Relaxed structures from a DFT study of Au on Ga's site at the Ga core of the 30° Shockley partial in GaAs (F-43m)

They can include metastable forms and reference structures, such as a clean host or a free molecule. Learned potentials proposed many of the starting structures, and made any amorphous part.

The defect in the dipole's cell (As288AuGa287, charge +2), relaxed in r2SCAN:
576
Lattice="21.4436 -19.6645 0.9696 20.3312 19.6645 -0.8532 0 0 16.0337" pbc="T T T"
As 12.494 9.413 -0.361
Ga 28.721 10.209 -0.284
As 17.191 6.136 -0.184
Ga 19.51 6.944 -0.15
Ga 26.445 6.941 -0.203
As 19.485 9.398 -0.168
As 26.421 9.388 -0.209
Ga 14.827 10.22 -0.239
Ga 21.8 10.21 -0.16
As 14.855 12.687 -0.219
Ga 24.114 13.478 -0.155
As 21.904 2.851 -0.065
Ga 17.255 3.684 -0.115
Ga 24.204 3.672 -0.092
As 24.144 6.123 -0.147
As 21.804 12.664 -0.13
Ga 17.189 13.492 -0.142
As 24.139 15.931 -0.084
As 17.255 15.952 -0.06
Ga 19.59 16.782 -0.031
As 12.968 -0.461 0.142
As 19.719 -0.417 0.073
Ga 15.211 0.412 0.056
Ga 22.019 0.4 0.058
Ga 26.855 -2.857 0.245
Ga 12.987 -2.922 0.287
As 29.298 -6.924 0.405
As 31.642 -3.55 0.408
Ga 10.729 -6.313 0.466
Ga 31.622 -6.051 0.504
As 10.758 -3.903 0.474
As 8.394 -7.02 0.595
Ga 6.103 -2.904 0.715
Ga 34.014 -2.809 0.792
As 6.146 -0.429 0.855
Ga 3.911 0.444 0.958
As 41.237 -0.419 1.092
As 34.447 -0.343 1.137
Ga 38.953 0.422 1.152
As 4.228 2.886 1.196
Ga 6.589 3.687 1.263
As 6.642 6.146 1.367
Ga 34.539 3.726 1.454
As 34.53 6.178 1.518
Au 32.221 0.438 1.647
As 32.238 2.947 1.648
Ga 8.986 6.93 1.557
Ga 11.329 10.255 1.618
As 11.428 2.808 1.682
As 13.687 6.133 1.721
Ga 29.906 6.972 1.678
As 29.894 9.415 1.698
As 9.585 -0.628 1.762
Ga 13.741 3.675 1.799
Ga 27.651 3.69 1.841
As 27.612 6.139 1.797
Ga 16.013 6.949 1.804
As 15.998 9.408 1.778
As 22.956 9.39 1.84
Ga 18.324 10.215 1.832
Ga 25.264 10.202 1.803
As 25.261 12.652 1.83
As 18.426 2.857 1.914
As 25.366 2.853 1.921
Ga 20.736 3.673 1.925
As 20.673 6.124 1.863
Ga 22.982 6.939 1.855
As 18.34 12.673 1.863
Ga 20.661 13.489 1.885
Ga 23.032 16.775 1.949
Ga 25.512 0.403 2.032
As 20.714 15.945 1.964
As 16.272 -0.419 2.116
As 23.213 -0.421 2.065
As 29.978 -0.331 2.075
Ga 11.766 0.393 2.075
Ga 18.568 0.408 2.075
As 18.751 -16.779 2.189
Ga 21.066 -15.951 2.163
As 21.12 -13.496 2.243
As 21.039 -3.687 2.195
Ga 16.407 -2.872 2.218
Ga 23.351 -2.873 2.2
Ga 16.517 -12.68 2.297
Ga 23.442 -12.679 2.257
As 16.501 -10.228 2.328
As 23.459 -10.22 2.288
Ga 18.817 -9.41 2.286
Ga 25.785 -9.409 2.334
As 18.787 -6.957 2.273
As 25.774 -6.945 2.31
Ga 14.156 -6.165 2.349
Ga 21.101 -6.141 2.259
As 14.115 -3.711 2.306
As 28.06 -3.652 2.295
Ga 28.103 -6.127 2.384
Ga 9.557 -3.017 2.405
Ga 30.391 -2.79 2.353
As 30.451 -10.254 2.485
Ga 11.876 -9.452 2.46
As 11.862 -7.009 2.491
As 32.79 -6.925 2.537
Ga 7.233 -6.208 2.611
Ga 35.128 -6.137 2.736
As 7.253 -3.763 2.664
Ga 7.499 0.412 2.742
As 35.183 -3.657 2.81
Ga 37.549 -2.878 2.92
As 2.844 -0.425 2.968
Ga 0.566 0.425 3.025
As 37.786 -0.423 3.145
Ga 35.526 0.459 3.19
As 7.801 2.826 3.256
As 35.649 2.907 3.444
Ga 33.385 6.968 3.549
Ga 10.173 3.585 3.608
As 10.166 6.073 3.594
As 12.493 9.41 3.649
Ga 31.051 3.74 3.658
As 31.069 6.186 3.666
Ga 12.492 6.931 3.7
Ga 28.732 10.215 3.716
As 14.924 2.853 3.847
As 17.185 6.128 3.825
Ga 26.448 6.951 3.806
As 19.486 9.396 3.839
As 26.426 9.399 3.797
Ga 14.822 10.228 3.766
Ga 21.803 10.211 3.848
As 14.842 12.7 3.786
As 21.906 2.853 3.941
As 28.79 2.886 3.867
Ga 17.247 3.673 3.897
Ga 24.203 3.675 3.918
As 24.148 6.126 3.858
Ga 19.506 6.94 3.859
As 21.816 12.667 3.876
Ga 17.18 13.492 3.867
Ga 24.13 13.487 3.851
As 24.185 15.945 3.921
As 17.238 15.949 3.952
Ga 19.57 16.777 3.98
As 19.756 -0.421 4.07
As 26.598 -0.427 4.106
Ga 15.053 0.408 4.089
Ga 22.046 0.402 4.054
Ga 28.85 0.439 4.063
As 22.197 -16.779 4.163
Ga 24.526 -15.95 4.177
Ga 17.627 -15.943 4.216
As 17.573 -3.696 4.219
As 24.526 -3.692 4.23
Ga 19.873 -2.873 4.19
As 12.731 -0.44 4.197
As 17.655 -13.492 4.291
As 24.591 -13.496 4.265
Ga 19.969 -12.674 4.256
Ga 26.923 -12.686 4.331
As 19.972 -10.221 4.289
Ga 15.35 -9.424 4.345
Ga 22.29 -9.408 4.288
As 15.325 -6.975 4.337
As 22.266 -6.954 4.273
Ga 17.629 -6.148 4.279
Ga 24.587 -6.146 4.3
Ga 12.94 -2.89 4.298
Ga 26.844 -2.874 4.27
As 13.046 -10.259 4.429
As 26.952 -10.223 4.353
As 29.291 -6.936 4.416
As 31.636 -3.595 4.42
Ga 29.284 -9.413 4.463
Ga 10.671 -6.15 4.483
Ga 31.62 -6.088 4.51
As 10.639 -3.671 4.496
As 8.385 -7.002 4.599
Ga 6.174 -2.906 4.716
Ga 34.002 -2.87 4.822
As 6.424 -0.442 4.812
Ga 4.1 0.416 4.93
As 41.165 -0.423 5.114
As 34.288 -0.409 5.159
Ga 38.887 0.426 5.183
As 4.258 2.873 5.195
Ga 6.605 3.676 5.257
As 6.651 6.138 5.364
Ga 34.547 3.771 5.481
As 34.538 6.202 5.541
Ga 32.194 0.658 5.575
Ga 8.99 6.928 5.559
Ga 11.327 10.251 5.627
As 11.387 2.784 5.713
As 32.223 3.038 5.678
As 13.676 6.115 5.734
Ga 29.901 6.973 5.698
As 29.894 9.415 5.699
Ga 13.722 3.65 5.816
As 27.605 6.149 5.808
Ga 16.005 6.94 5.81
As 15.993 9.403 5.78
As 22.955 9.387 5.848
Ga 18.322 10.21 5.838
Ga 25.262 10.197 5.813
As 25.256 12.645 5.844
As 18.431 2.857 5.919
As 25.351 2.857 5.935
Ga 20.739 3.672 5.934
Ga 27.63 3.705 5.871
As 20.674 6.124 5.87
Ga 22.983 6.937 5.862
As 18.342 12.668 5.865
Ga 20.663 13.487 5.886
Ga 23.039 16.781 5.941
Ga 18.586 0.408 6.047
As 20.722 15.943 5.96
As 16.297 -0.424 6.063
As 23.165 -0.426 6.093
As 30.112 -0.411 6.06
Ga 25.441 0.406 6.082
As 18.735 -16.78 6.21
Ga 21.053 -15.949 6.178
As 21.033 -3.689 6.21
Ga 16.408 -2.876 6.211
Ga 23.342 -2.876 6.215
As 21.11 -13.496 6.255
Ga 16.516 -12.661 6.312
Ga 23.431 -12.675 6.268
As 16.506 -10.216 6.344
As 23.452 -10.221 6.297
Ga 18.817 -9.404 6.299
Ga 25.778 -9.411 6.346
As 18.786 -6.954 6.287
As 25.769 -6.953 6.321
Ga 14.161 -6.168 6.342
Ga 21.098 -6.141 6.272
As 14.117 -3.716 6.283
As 28.057 -3.673 6.311
Ga 11.628 0.381 6.271
Ga 11.876 -9.455 6.435
As 11.865 -7.014 6.431
Ga 28.096 -6.138 6.397
Ga 30.393 -2.864 6.375
As 30.451 -10.259 6.492
As 32.787 -6.934 6.551
Ga 7.228 -6.221 6.629
Ga 9.526 -3.016 6.62
As 7.229 -3.781 6.709
Ga 35.125 -6.142 6.758
As 35.168 -3.674 6.846
Ga 37.527 -2.878 6.93
As 2.88 -0.417 6.904
Ga 7.36 0.432 6.941
Ga 0.593 0.424 6.977
As 37.682 -0.414 7.155
As 9.522 -0.622 7.251
Ga 35.389 0.456 7.28
As 7.765 2.851 7.284
As 35.609 2.906 7.472
Ga 10.152 3.603 7.63
As 10.157 6.083 7.606
Ga 33.373 7.002 7.569
Ga 31.041 3.768 7.734
As 31.063 6.202 7.688
Ga 12.488 6.933 7.709
As 12.493 9.409 7.657
Ga 28.723 10.207 7.722
As 17.19 6.137 7.831
Ga 26.443 6.944 7.826
As 19.485 9.397 7.847
As 26.422 9.39 7.808
Ga 14.826 10.219 7.773
As 14.853 12.684 7.792
As 14.945 2.852 7.854
As 28.787 2.891 7.867
Ga 17.255 3.685 7.901
Ga 24.198 3.676 7.937
As 24.142 6.125 7.871
Ga 19.51 6.944 7.866
Ga 21.801 10.208 7.856
As 21.805 12.662 7.885
Ga 17.187 13.49 7.869
Ga 24.115 13.476 7.86
As 17.253 15.948 7.944
As 24.142 15.929 7.931
Ga 28.911 0.451 8.031
As 21.9 2.852 7.955
Ga 19.587 16.781 7.977
As 19.711 -0.417 8.091
As 26.643 -0.421 8.072
Ga 15.213 0.413 8.072
Ga 22.007 0.401 8.081
As 22.205 -16.783 8.161
Ga 17.596 -15.95 8.231
Ga 24.534 -15.954 8.175
As 17.558 -3.687 8.23
As 24.528 -3.69 8.237
Ga 19.861 -2.867 8.2
As 12.97 -0.46 8.158
As 17.644 -13.497 8.303
As 24.594 -13.5 8.264
Ga 19.959 -12.678 8.268
Ga 26.927 -12.697 8.333
As 19.971 -10.225 8.298
Ga 22.287 -9.41 8.299
As 15.312 -6.96 8.349
As 22.268 -6.956 8.282
Ga 17.619 -6.139 8.29
Ga 24.586 -6.145 8.309
Ga 12.988 -2.922 8.303
Ga 26.843 -2.87 8.28
As 13.03 -10.219 8.443
As 26.952 -10.233 8.36
Ga 15.34 -9.409 8.357
As 29.29 -6.943 8.428
As 31.643 -3.603 8.445
Ga 29.284 -9.419 8.472
Ga 10.73 -6.313 8.482
Ga 31.619 -6.088 8.524
As 10.759 -3.904 8.488
As 8.395 -7.022 8.603
Ga 6.106 -2.906 8.73
Ga 34.003 -2.808 8.854
As 6.152 -0.432 8.868
Ga 3.92 0.443 8.968
As 41.216 -0.419 9.088
Ga 38.923 0.418 9.141
As 34.144 -0.359 9.246
As 4.232 2.885 9.211
Ga 6.591 3.686 9.279
As 6.642 6.144 9.384
Ga 34.488 3.759 9.512
As 34.531 6.194 9.547
Ga 8.985 6.928 9.575
Ga 11.328 10.25 9.637
As 11.428 2.807 9.699
As 32.192 2.993 9.701
As 13.687 6.133 9.739
Ga 29.894 7.007 9.703
As 29.89 9.438 9.713
As 9.587 -0.629 9.778
Ga 13.741 3.675 9.816
As 27.612 6.14 9.818
Ga 16.013 6.949 9.82
As 15.997 9.407 9.793
Ga 18.323 10.214 9.847
Ga 25.265 10.204 9.822
As 25.262 12.652 9.847
As 18.425 2.859 9.931
As 25.366 2.857 9.944
Ga 20.734 3.675 9.946
Ga 27.655 3.689 9.898
As 20.672 6.127 9.881
Ga 22.982 6.941 9.875
As 22.957 9.392 9.858
As 18.34 12.671 9.875
Ga 20.661 13.488 9.898
As 30.03 -0.411 10.024
As 20.716 15.943 9.972
Ga 23.033 16.774 9.961
As 16.272 -0.416 10.135
As 23.198 -0.422 10.085
Ga 11.767 0.393 10.091
Ga 18.566 0.411 10.095
Ga 25.489 0.406 10.067
As 18.739 -16.787 10.206
Ga 21.055 -15.954 10.177
As 21.037 -3.687 10.213
Ga 16.407 -2.868 10.235
Ga 23.346 -2.872 10.221
As 21.112 -13.501 10.26
Ga 16.505 -12.663 10.321
Ga 23.434 -12.684 10.274
As 16.505 -10.217 10.346
As 23.452 -10.228 10.305
Ga 18.815 -9.403 10.304
As 18.788 -6.953 10.29
As 25.764 -6.96 10.329
Ga 21.099 -6.139 10.277
As 14.116 -3.706 10.323
As 28.043 -3.684 10.319
Ga 25.776 -9.417 10.351
Ga 14.156 -6.159 10.366
Ga 28.088 -6.142 10.404
Ga 9.559 -3.018 10.421
Ga 30.359 -2.831 10.362
Ga 32.163 0.651 10.399
As 30.45 -10.259 10.504
Ga 11.876 -9.44 10.481
As 11.863 -7.001 10.509
As 32.793 -6.936 10.56
Ga 7.236 -6.212 10.626
As 7.254 -3.767 10.68
Ga 35.135 -6.152 10.756
As 35.199 -3.692 10.828
Ga 7.5 0.41 10.759
Ga 37.556 -2.888 10.928
As 2.851 -0.426 10.971
Ga 0.574 0.425 11.015
As 37.796 -0.433 11.129
Ga 35.516 0.376 11.204
As 7.801 2.825 11.273
As 35.628 2.86 11.452
Ga 10.173 3.585 11.626
As 10.165 6.072 11.612
Ga 33.38 6.993 11.571
Ga 31.077 3.849 11.712
As 31.052 6.26 11.698
Ga 12.492 6.932 11.719
As 12.493 9.41 11.669
Ga 28.732 10.219 11.74
As 17.185 6.13 11.842
Ga 26.451 6.954 11.826
As 26.427 9.401 11.817
Ga 14.825 10.22 11.786
As 14.849 12.686 11.805
As 14.924 2.855 11.865
As 28.837 2.863 11.876
Ga 17.247 3.675 11.915
Ga 24.204 3.677 11.94
As 24.15 6.128 11.877
Ga 19.505 6.943 11.877
As 19.486 9.398 11.856
Ga 21.803 10.213 11.865
As 21.815 12.67 11.893
Ga 17.184 13.486 11.882
Ga 24.129 13.488 11.868
As 24.182 15.946 11.938
Ga 28.906 0.386 12.049
As 21.907 2.855 11.96
As 17.248 15.941 11.96
Ga 19.578 16.775 11.99
As 19.756 -0.417 12.09
As 26.623 -0.421 12.101
Ga 15.053 0.41 12.108
Ga 22.045 0.405 12.077
As 22.199 -16.78 12.171
Ga 17.592 -15.954 12.226
Ga 24.527 -15.95 12.19
As 17.575 -3.691 12.236
As 24.526 -3.692 12.246
Ga 19.874 -2.868 12.208
As 12.731 -0.439 12.215
As 17.648 -13.499 12.304
As 24.592 -13.496 12.28
Ga 19.96 -12.678 12.272
Ga 26.924 -12.684 12.347
As 19.97 -10.224 12.304
Ga 22.286 -9.409 12.305
As 22.265 -6.955 12.29
Ga 17.632 -6.141 12.296
Ga 24.585 -6.146 12.317
Ga 12.94 -2.888 12.316
Ga 26.84 -2.866 12.286
As 13.052 -10.241 12.45
As 26.954 -10.222 12.369
Ga 15.352 -9.41 12.362
As 15.328 -6.964 12.354
As 29.298 -6.932 12.431
As 31.66 -3.577 12.428
Ga 29.287 -9.407 12.48
Ga 10.671 -6.147 12.501
Ga 31.626 -6.064 12.522
As 10.639 -3.669 12.514
As 8.385 -6.999 12.621
Ga 6.173 -2.909 12.732
Ga 34.051 -2.848 12.833
As 6.42 -0.443 12.828
Ga 4.095 0.416 12.944
Ga 32.261 0.647 12.895
As 41.204 -0.427 13.107
Ga 38.939 0.425 13.15
As 34.402 -0.429 13.233
As 4.257 2.873 13.21
Ga 6.604 3.676 13.273
As 6.652 6.14 13.381
Ga 34.526 3.757 13.475
As 34.546 6.194 13.548
As 32.244 2.977 13.648
Ga 8.99 6.931 13.576
Ga 11.327 10.262 13.645
As 11.386 2.784 13.731
Ga 29.897 6.99 13.728
As 29.892 9.428 13.735
Ga 13.721 3.651 13.834
As 13.676 6.116 13.752
As 27.609 6.14 13.822
Ga 16.005 6.94 13.83
As 15.995 9.401 13.802
Ga 25.262 10.199 13.831
As 18.431 2.859 13.937
As 25.367 2.857 13.947
Ga 27.657 3.689 13.853
As 20.675 6.126 13.887
Ga 22.984 6.939 13.879
As 22.955 9.389 13.866
Ga 18.322 10.212 13.857
As 25.255 12.647 13.862
As 18.342 12.67 13.885
Ga 20.663 13.489 13.905
As 30.25 -0.335 14.016
Ga 20.739 3.674 13.95
As 20.72 15.946 13.979
Ga 23.037 16.782 13.959
As 16.298 -0.423 14.081
As 23.184 -0.422 14.106
Ga 18.587 0.409 14.066
Ga 25.468 0.406 14.081
As 18.742 -16.78 14.206
Ga 21.055 -15.947 14.184
As 21.037 -3.686 14.227
Ga 16.409 -2.875 14.228
Ga 23.346 -2.872 14.229
As 21.115 -13.494 14.267
Ga 16.516 -12.66 14.322
Ga 23.434 -12.672 14.282
As 23.456 -10.217 14.312
Ga 18.819 -9.401 14.314
As 18.789 -6.951 14.303
As 25.777 -6.945 14.335
Ga 21.1 -6.138 14.288
As 14.118 -3.714 14.301
As 28.076 -3.654 14.316
Ga 30.397 -2.772 14.345
Ga 11.625 0.382 14.288
As 16.509 -10.214 14.357
Ga 25.782 -9.404 14.36
Ga 14.161 -6.166 14.36
Ga 28.104 -6.118 14.405
As 30.453 -10.254 14.509
Ga 11.876 -9.45 14.452
As 11.865 -7.01 14.451
As 32.788 -6.919 14.569
Ga 7.227 -6.22 14.65
Ga 9.524 -3.015 14.638
As 7.227 -3.78 14.728
Ga 35.132 -6.154 14.774
As 35.199 -3.687 14.85
Ga 37.556 -2.883 14.942
As 2.879 -0.416 14.923
Ga 0.592 0.426 14.994
Ga 7.355 0.431 14.959
As 37.84 -0.431 15.148
Ga 35.592 0.436 15.193
As 9.518 -0.621 15.269
As 7.763 2.852 15.301
As 35.65 2.896 15.45
Ga 10.15 3.603 15.647
As 10.156 6.085 15.622
Ga 33.377 6.987 15.567
Ga 31.084 3.704 15.678
As 31.077 6.166 15.704
Ga 12.488 6.936 15.726
As 14.945 2.852 15.871
As 28.806 2.888 15.866
Ga 28.976 0.446 15.981
As 26.683 -0.411 16.07
As 22.205 -16.779 16.174
Ga 24.535 -15.952 16.19
Ga 17.62 -15.946 16.235
As 17.558 -3.688 16.247
Ga 19.862 -2.868 16.216
As 17.658 -13.494 16.31
As 24.597 -13.496 16.28
Ga 19.971 -12.674 16.283
Ga 26.931 -12.692 16.349
As 19.976 -10.221 16.313
Ga 22.294 -9.405 16.315
As 22.274 -6.951 16.297
Ga 17.62 -6.142 16.305
Ga 24.594 -6.138 16.322
As 24.538 -3.684 16.251
As 26.957 -10.225 16.375
Ga 15.342 -9.416 16.37
As 15.312 -6.965 16.366
As 13.03 -10.229 16.458
Ga 29.288 -9.406 16.487
